Computed values

Task: estimate the r2SCAN result for CaAsO3 (P-1, no. 2).
Answer: effective mass of holes at 11° to the c-axis 2.2 m_e, hole effective mass at 9° from the b axis 6.8 m_e and hole eff. mass (6° from bc-plane normal) 17 m_e

Task: estimate the r2SCAN result for CaSnGe (P3m1).
Answer: imaginary dielectric function ε2 (interband only) at 3 eV 24 and imaginary dielectric function ε2 (interband only) at 5 eV 7.3

Task: estimate the r2SCAN result for ZrAsS (Immm, no. 71).
Answer: bulk elastic modulus 107 GPa

Task: estimate the r2SCAN result for Ca3Pt2Ga2 (Pbcm, no. 57) (remark: metallic, and in good metals electrons carry most of the heat).
Answer: bulk modulus divided by modulus of rigidity 2.10, longitudinal wave velocity 4.01 km/s, transverse sound velocity 2.16 km/s, Debye velocity 2.41 km/s, Debye temp. 255 K and κ_min 0.58 W/(m K)

Q: What does r2SCAN give for TiV3Fe4 (P4/mmm)?
A: The imaginary dielectric function ε2 (interband only) at 0.5 eV is 58, the imaginary dielectric function ε2 (interband only) at 0.75 eV is 32, the imaginary dielectric function ε2 (interband only) at 1 eV is 26, the imaginary dielectric function ε2 (interband only) at 1.25 eV is 26, the imaginary dielectric function ε2 (interband only) at 1.5 eV is 23 and the imaginary dielectric function ε2 (interband only) at 2 eV is 18.

Task: estimate the r2SCAN result for Mn3Pd12In (P4/mmm, no. 123).
Answer: saturation magnetisation μ_0M_s 0.71 T and spin polarisation P(EF) -28 %

Q: What does r2SCAN give for Ca2Sc3Sn4 (P2_1/c, no. 14)?
A: The resistivity–mean free path product along the worst axis is 172 ×10⁻¹⁶ Ω m² and the spin polarization of the current is 79 %.

Q: What does r2SCAN give for NbRhPt (Cmcm, no. 63)?
A: The number of electrons in occupied 4d states per Nb atom is 4.1, the normalized first moment of the occupied Nb 4d projected density of states about EF is -3.15 eV, the number of electrons in occupied 4d states per Rh atom is 8.2, the normalized first moment of the occupied Rh 4d projected density of states about EF is -3.09 eV, the number of electrons in occupied 5d states per Pt atom is 8.8 and the normalized first moment of the occupied Pt 5d projected density of states about EF is -4.08 eV.